C2NaO4Zr4 (P2/m)
functional: r2SCAN meta-GGA
rigidity modulus: 63 GPa
Young's modulus of elasticity: 155 GPa

KO2Ta (P63/mmc)
functional: HSE06 hybrid DFT
calculated minimum direct energy gap: 1.94 eV
calculated electronic band gap Eg with SOC included: 1.93 eV
ρ_calc: 8.38 g/cm³
E_hull (compound itself excluded from the hull): 166 meV/atom